DFT results

* α-cristobalite SiO2(101) with 4.9 single silanols per nm², surface O atom (bonded to H and Si, and to Hf of the adsorbate; level with the adsorbate-free surface's top heavy atom) beside the adsorbed product of the step O-Hf(OMe)3* + H2O → O-Hf(OH)(OMe)2* + MeOH (earlier: Hf(OMe)4 monomer binds at O-H and loses OMe as MeOH), coverage 0.61 per nm²: PBEsol ΔSCF on r²SCAN+rVV10 geometries (remark: its lab check passed, but had no case like this; the product may have lower forms) O 1s binding energy (referenced to the vacuum level of the adsorbate-free surface, calibrated to one measured line) 539.48 eV, binding energy offset of the oxygen 1s photoemission peak from the substrate's own peak 1.54 eV
* cyclic adsorbate CH(SiCl3)CHCHCHCH on the Si termination of hexagonal MoSi2(10-11): detailed balance with unit sticking on r²SCAN+rVV10//rev-vdW-DF2 (remark: the same calculation in rev-vdW-DF2 missed its lab check on binding energies) log10 of the rate constant for desorption in s⁻¹ at 200 °C 2.9, log10 of the rate constant for desorption in s⁻¹ at 300 °C 5.6, log10 of the rate constant for desorption in s⁻¹ at 400 °C 7.5
* polar orthorhombic Hf0.5Zr0.5O2 containing Sn on 6.25% of cation sites and uncompensated V_O on 3.12% of O sites, stress-free, one quasi-random Hf15Zr15Sn2O62 cell: DFT-r2SCAN (remark: not checked against measurements) one third of the trace of the static dielectric tensor at fixed strain 24.6, direction-averaged optical permittivity 5.04, ε_a at fixed strain (static, long axis) 21.7, clamped static relative permittivity along b 26.0, static dielectric constant along the polar c axis at fixed strain 26.0
* orthorhombic Cu3Al (No. 59), Cu lattice sites left vacant at random, 6.2 per 100 lattice sites, or 8% of the Cu sites: DFT-PBEsol (remark: a cell changed shape, which a film might not allow) typical nearest-neighbour Al–Al separation 3.57 Å, typical shortest Al–Cu distance for each Al atom 2.50 Å, typical nearest-neighbour Cu–Cu separation 2.51 Å
* substitutional Ga at a top-layer Al site of the Al-terminated Al3Ti(110) surface: RPBE on rescaled rev-vdW-DF2 geometries (remark: the same calculation in rev-vdW-DF2 missed its lab check on pure metals) substitution energy of Ga for Al (Ga referenced to gas-phase GaH3 minus 3/2 H2, Al to solid Al) -1.41 eV, energy of the impurity at this site relative to the same kind of site 5.4 Å deep (negative means more stable here) -0.31 eV
* orthorhombic AuTe2I (No. 51), r2SCAN structure, axes b < c < a: LAK + Boltzmann transport with a constant mean free path (remark: the same calculation in r2SCAN missed its lab check; without dispersion, so weakly bound layers or chains may lie too far apart; its Fermi surface is small, so slight doping could change this greatly; so anisotropic that a polycrystal's value can lie far from the mean) normal Hall coefficient at 295 K (low field along a, negative for n-type conduction) 122 ×10⁻¹⁰ m³/C, weak-field ordinary Hall coefficient at 295 K with the magnetic field along the b axis -613 ×10⁻¹⁰ m³/C, R_H (ordinary, B → 0, B ∥ c, T = 295 K, negative if electron-like) -119 ×10⁻¹⁰ m³/C, direction-averaged ordinary low-field Hall coefficient R_H at 295 K (negative for electrons) -203 ×10⁻¹⁰ m³/C
* Σ3 (55-1)/(117)[1-10] asymmetric tilt grain boundary in fluorite CoSi2: DFT-PBEsol (remark: not checked against measurements; may include another fault beside the boundary; a lower structure may exist; may depend on the cell's size) grain boundary formation energy 1.111 J m-2
* gas-phase reaction WF5 + NH3 → WF4(NH2) + HF: ωB97M-V size of the imaginary frequency along the reaction coordinate at the transition state 147 cm⁻¹, r‡(N···H), breaking 1.570 Å, r‡(W···F), breaking 2.291 Å, forming F-H bond length in the transition state 1.003 Å, forming W-N bond length in the transition state 2.001 Å
* amorphous mixed oxide of indium, gallium and zinc in the atomic proportions 1:3:6, Zn atom (neighbours O at 1.88, 1.89 and 1.92 Å; nearest metal Ga at 3.00 Å; 2.76 Å from the defect) at an O vacancy (charge +2; the missing O was bonded to 1 In and 3 Zn; nearest metals Zn at 2.2 Å, In at 2.4 Å, Zn at 2.8 Å, Ga at 3.0 Å and Zn at 3.0 Å): LAK on r²SCAN geometries (remark: such values missed their lab check; a learned potential made the glass) ⁶⁷Zn quadrupole coupling C_Q (eQV_zz/h) 56.1 MHz, η_Q 0.07
* monoclinic (P21/c) Hf0.5Zr0.5O2 with Fe on 6.25% of the cation sites and compensating vacancies on 1.56% of the O sites, stress-free, one quasi-random Hf15Zr15Fe2O63 cell: HSE06 on r²SCAN+rVV10 geometries (remark: not checked against measurements) E_HOMO − E_HOMO(polar Pca2_1 phase), anion-aligned -0.05 eV, lowest unoccupied level relative to that of the polar Pca21 phase, aligned at the anions 0.00 eV
* 4.5 HF/nm² adsorbed on hydroxylated monoclinic ZrO2(-111) with an initial bridging-OH coverage of 4.5 nm⁻², removal of one surface atom as ZrF4(g), 1.33 nm² cell: HSE06//r²SCAN+rVV10 (remark: not checked against measurements; a rebuilt layer, which a real surface needn't reach; an upper bound) removal energy of the most easily removed site found, with surface species providing any ligands 5.60 eV
* PH2 adsorbed on Pt(111): rev-vdW-DF2 closest P(ads)–Pt(surf) contact 2.24 Å, intramolecular P–H bond length of the adsorbed species 1.42 Å
* OH-terminated amorphous Al2O3 (7.2 OH nm⁻²), reaction O-H* + Mo(NtBu)2(NMe2)2 → O-Mo(NtBu)2(NMe2)* + HNMe2 (Mo(NtBu)2(NMe2)2 = bis(tert-butylimido)bis(dimethylamido)molybdenum) at a full inhibitor layer of butylphosphonic acid (bound by BuPO3H2 + OH* → PC4H10O3* + H2O; 5.4 per nm²), 1.11 nm² cell: r²SCAN+rVV10 (remark: not checked against measurements; crowded by its periodic images; from a constrained structure, not a true saddle; one patch of a glass that a learned potential made; the reference layer relaxed to a lower form; the slab has a lower form) activation energy E_a referenced to the adsorbed state 17.90 eV
* gaseous GaMe2(CH2Ph), name: (benzyl)dimethylgallium: ωB97M-V//ωB97X-D3(BJ) Ga 4p character of the excess-electron orbital in the relaxed anion 56 %, Ga 4s character of the excess-electron orbital in the relaxed anion 14 %, C 2p character of the excess-electron orbital in the relaxed anion 13 %, H 1s character of the excess-electron orbital in the relaxed anion 6 %, portion of the geometry-optimised anion's extra-electron orbital falling outside the shells occupied in the free atoms 7 %, r_rms (added-electron orbital, anion at its optimized geometry) 2.5 Å
* an isolated pair of neutral Ca and Ru atoms, lowest electronic state found: scalar-relativistic r²SCAN energy of the HOMO with the atoms 1.2 Å apart -5.43 eV, energy of the HOMO with the atoms 1.3 Å apart -4.50 eV, energy of the HOMO with the atoms 1.4 Å apart -3.74 eV, energy of the HOMO with the atoms 1.5 Å apart -3.20 eV, energy of the HOMO with the atoms 1.6 Å apart -2.80 eV, energy of the HOMO with the atoms 1.8 Å apart -3.35 eV
* gas-phase reaction Bi(NEtMe)3 → BiH(NEtMe)2 + MeN=CHMe: r²SCAN-D4//PBE0-D3(BJ) (remark: not checked against measurements) enthalpy change of the reaction at 298 K 80.8 kJ/mol
* triclinic PbPt2O4 (No. 2), r2SCAN structure, axes a < b < c: LAK + Boltzmann transport with a constant relaxation time (remark: the same calculation in r2SCAN missed its lab check on Hall coefficients for a constant mean free path; so anisotropic that a polycrystal's value can lie far from the mean) direction-averaged ordinary low-field Hall coefficient R_H at 295 K (negative for electrons) 1.28 ×10⁻¹⁰ m³/C
* gas-phase reaction Sb(NEtMe)3 → SbH(NEtMe)2 + MeN=CHMe: PBE0-D3(BJ) (remark: not checked against measurements) Δ‡H at 298 K (one step) 235.1 kJ/mol, entropy change from reactants to transition state at 298 K and 1 bar, one step -2 J/(mol K)
* AlN constrained to the flat-layered hexagonal structure with Sc (50% of total cations) progressively filling consecutive cation layers stacked along [0001], stress-free, Al24Sc24N48 cell: r²SCAN+rVV10 (remark: not checked against measurements) total energy relative to the wurtzite structure -32.8 meV per formula unit
* solid Ru(C11H17)(C7H5F6) (C11H17 has SMILES CCc1c(C)c(C)[c-](C)c1C, C7H5F6 has SMILES C=C(C=C([CH2-])C(F)(F)F)C(F)(F)F), molecular crystal, space group P21, 2 formula units per primitive cell: PBE0-D4//rev-vdW-DF2 (remark: the same calculation in rev-vdW-DF2 missed its lab check on differences between like compounds) ΔE_sub (static, no vibrations) 87.1 kJ/mol, ΔH_sub(298 K) estimated as ΔE_static − 2RT 82.2 kJ/mol, change in D4 dispersion energy on sublimation (static, gas minus crystal) 108.5 kJ/mol
* HCl-covered rutile SnO2(110) (3.1 HCl/nm², initially bare), removal of one surface atom as H2O(g), 1.29 nm² cell: HSE06//r²SCAN+rVV10 (remark: not checked against measurements; an upper bound; sensitive to the slab's thickness) removal energy of the most easily removed site found, with surface species providing any ligands 3.30 eV
* Ta_Ru in Ru(0001) (site depth 4.2 Å): rev-vdW-DF2 (remark: this method missed its lab check on pure metals) substitutional energy of Ta at the Ru site (μ_Ta and μ_Ru from the pure solids) -0.63 eV
* GaEt3 adsorbed on hydroxylated wurtzite ZnO(10-10), with 3.0 terminal OH, 3.0 bridging OH and 3.0 H2O per nm², coverage 0.75 per nm², intact: RPBE-D3//r²SCAN+rVV10 (remark: not checked against measurements) E_ad (negative values indicate attraction to the surface) -1.05 eV
* Pd2Si (P-62m), r2SCAN structure: r²SCAN + SOC G/A (ballistic) across (0001) 0.479 ×10¹⁵ S/m², G/A (ballistic) across (10-10) 0.355 ×10¹⁵ S/m², G/A (ballistic) across (11-20) 0.363 ×10¹⁵ S/m², G/A (ballistic) across (10-11) 0.441 ×10¹⁵ S/m²
* amorphous silicon oxycarbide with 9% C and no H (modelled as Si42C10O64), reaction Si-C + HF → Si-F + H-C of one molecule with one Si-C bond, at one 2.05 Å bond picked for a low transition state, with the attacked Si bonded to 2 O and 2 C, and the leaving C to 4 Si at angles of 100°, 101° and 113° to the bond: r²SCAN on r²SCAN+rVV10 geometries (remark: not checked against measurements; the glass is a bond-switching model) initial-state energy (molecule next to the bond) referenced to the free gas and the bare glass -0.29 eV
* gas-phase dissociative electron attachment e⁻ + Rh(allyl)3 → Rh(allyl)2 + allyl⁻: B2GP-PLYP-D3(BJ)//ωB97X-D3(BJ) (remark: not checked against measurements) thermodynamic threshold energy at 0 K 2.00 eV
* the second transition state in the aqueous cleavage of the Si-O bond of Si(CH=CH2)(OH)2-OSiH3 (a cluster model of a low-k film or a silane's monolayer) by water, 3 further explicit waters, in pure water, associative path; at this point: Si-O breaks and H transfer: B3LYP-D4/C-PCM Si–O distance to the leaving group 1.913 Å, magnitude of the imaginary wavenumber 547 cm⁻¹
* orthorhombic antipolar Hf0.5Zr0.5O2 (space group No. 61, Pbca) containing barium on 6.25% of its cation sites and charge-balancing oxygen vacancies on 3.12% of its O sites, stress-free, one quasi-random Hf15Zr15Ba2O62 cell: DFT-PBEsol (remark: not checked against measurements) shortest axis of the pseudocubic unit cell 5.006 Å, intermediate pseudocubic lattice parameter 5.121 Å, length of the longest pseudocubic cell edge 5.278 Å
* Ge substituting for N in free-standing single-layer h-BN: r²SCAN+rVV10 + SOC (remark: such values missed their lab check) donor level (0/+) above E_v 0.23 eV, Fermi-level position of the +1/0 charge-state transition, with the vacuum level as zero -5.82 eV, acceptor level (−/0) above E_v 2.73 eV, Fermi-level position of the 0/-1 charge-state transition, with the vacuum level as zero -3.31 eV
* gas-phase dissociative ionization e⁻ + InMe(SiMe3) → InMe + SiMe3⁺ + 2 e⁻: ωB97M-V//ωB97X-D3(BJ) (remark: not checked against measurements) thermodynamic threshold energy at 0 K 7.18 eV
* gas-phase reaction PbH4 → PbH2 + H2: transition-state theory on ωB97M(2)//PBE0-D3(BJ) (remark: not checked against measurements) lg(k∞/s⁻¹) at T = 200 °C -5.3, lg(k∞/s⁻¹) at T = 300 °C -1.9, lg(k∞/s⁻¹) at T = 400 °C 0.6
* inward transport of nitrogen atoms at the (111)-oriented iridium surface, the most weakly bound atom of an adsorbed layer of 5.2 N atoms/nm² (3 per cell), with the others left on the surface, from its most stable site on the surface to that up to 2.15 Å deep: BEEF-vdW on rescaled rev-vdW-DF2 geometries (remark: not checked against measurements; metastable, as a structure with two adatoms bonded lies lower) zero-point-exclusive overall barrier height 2.26 eV